DFT results

## LaZnSbN in R3m, #160
r²SCAN+D3(BJ)-ATM+SOC results
ΔH_f: -0.9 eV/atom

## Ca3Zn3Bi2SbH3 in R3
r²SCAN results
ΔH_f: -0.6 eV/atom

## CuSeO3 in P21/m, #11
r²SCAN results
remark: doubtful
ΔH_f: -0.5 eV/atom
expt.: CuSeO3 (orthorhombic, Pbca): formation enthalpy = -431.5 kJ/mol (298 K)

## PbCd2SeS2 in Cm, #8
rev-vdW-DF2 results
ΔH_f: -0.6 eV/atom

## ZnAl2Se4 in P-42m
GGA-PBEsol results
ΔH_f: -0.8 eV/atom

## MnZrF6 in R-3, #148
BLYP results
remark: doubtful: it includes the strain energy of another functional's geometry
ΔH_f: -3.4 eV/atom

## SrRuIrS6 in P312
SevenNet-l3i5 (machine-learned potential) results
ΔH_f: -0.5 eV/atom

## Cd7S3Te4 in Imm2
MACE-MPA-0 (machine-learned potential) results
ΔH_f: -0.5 eV/atom

## TaMo2S2Se4 in P3m1, #156
HSE results
remark: doubtful: it includes the strain energy of another functional's geometry
ΔH_f: -0.6 eV/atom

## Hf3VC4 in Pmmm
LAK results
remark: doubtful: it includes the strain energy of another functional's geometry
ΔH_f: -0.8 eV/atom

## Mg4RhCu in I422, #97
OFR2 results
remark: doubtful: it includes the strain energy of another functional's geometry
ΔH_f: -0.3 eV/atom

## Rb2Mg2SbBi in P4mm, #99
GGA-PBEsol results
ΔH_f: -0.5 eV/atom

## Ti3NbN2 in Imm2, #44
mBEEF results
remark: doubtful: it includes the strain energy of another functional's geometry
ΔH_f: -1.2 eV/atom

## KAuF6 in R-3
r²SCAN+D3(BJ)-ATM results
ΔH_f: -1.7 eV/atom

## Zr4PbGe in Imma, #74
GGA-PBEsol results
ΔH_f: -0.5 eV/atom

## SrGeN2 in I-42d
PET-OMat-S+D3(BJ) (machine-learned potential) results
ΔH_f: -0.7 eV/atom

## AlAsO4 in Cmcm, #63
GGA-PBEsol results
ΔH_f: -1.9 eV/atom
expt.: AlAsO4 (P3121): formation enthalpy = -1431.1 kJ/mol (298.15 K)

## InSnSb in F-43m, #216
PET-OMat-S (machine-learned potential) results
ΔH_f: 0.2 eV/atom

## MgIrAgIn in F-43m, #216
MS-B86bl results
ΔH_f: -0.2 eV/atom

## ordered FrRb2I0.5Br2.5 in C2/m, #12
r²SCAN results
ΔH_f: -2.0 eV/atom

## Ta3Mo5 in Amm2, #38
r²SCAN+SOC results
ΔH_f: -0.1 eV/atom

## Y2LaInO in P4/mmm, #123
SevenNet-l3i5 (machine-learned potential) results
ΔH_f: -1.5 eV/atom

## Sr2SnS4 in P21/m
rev-vdW-DF2 results
remark: doubtful: it includes the strain energy of another functional's geometry
ΔH_f: -1.5 eV/atom

## NaCa2InCl6 in R3, #146
LAK results
remark: doubtful: it includes the strain energy of another functional's geometry
ΔH_f: -2.3 eV/atom